According to HSE06 on r2SCAN geometries, Si (space group Fd-3m) (in shear on (001) along [100], other stresses relaxed) (remark: the same calculation in r2SCAN missed its lab check; in r2SCAN an instability sets in before the peak) has an ideal shear strength (estimated at r2SCAN's peak strain) of 17.3 GPa.